Calculated properties

Q: What does HSE06+SOC give for electrons in Sr4HfTi3O12 in Cmmm?
A: The maximum power factor per unit relaxation time (PF/τ) at room temperature is 7.4 ×10¹⁰ W/(m K² s), the maximum power factor per unit relaxation time (PF/τ) at 600 K is 19 ×10¹⁰ W/(m K² s) and the maximum power factor per unit relaxation time (PF/τ) at 900 K is 38 ×10¹⁰ W/(m K² s).

Q: What does r2SCAN+SOC give for holes in Sr2PdZrO6 in P21/c (remark: The undoped crystal's own electrons and holes change the coefficient by 10 μV/K or more up to 10¹⁸ per cm³ at 900 K, and the second set's often at heavier doping and lower temperature too. Those values hang on the gap, and on giving electrons and holes the same relaxation time. r2SCAN usually makes a gap too narrow. HSE06 gives these bands a gap of 2.92 eV)?
A: The maximum power factor per unit relaxation time (PF/τ) at room temperature is 22 ×10¹⁰ W/(m K² s), the maximum power factor per unit relaxation time (PF/τ) at 600 K is 39 ×10¹⁰ W/(m K² s) and the maximum power factor per unit relaxation time (PF/τ) at 900 K is 44 ×10¹⁰ W/(m K² s).